Computed values

[r2SCAN meta-GGA] nitrogen vacancy with added fluorine near the interface between Si3N4 and (001) silicon, in the amorphous Si3N4, 0.3 Å away from interface 1 (remark: one site in one model; a nearby site is lower; a lower state of another sort isn't counted; the defect moves or rebonds away from this site; includes a wider rearrangement of the stack; not checked against measurements): binding energy with respect to atomic F (positive = exothermic binding), q = +1 → +1 = 7.56 eV
[ωB97M-V//ωB97X-D3(BJ)] the product complex of the gas-phase protolysis Ta(N(CH3)2)5 + HI → Ta(N(CH3)2)4I + HN(CH3)2, singlet (remark: not checked against measurements): H(298 K) − ΣH(free reactants, 298 K) = -147.7 kJ/mol